DFT results

At the optB88-vdW level, La6CoSn2 (P-62m) shows a density of states within about 0.4 eV of the Fermi energy of 1.221 states/eV per atom.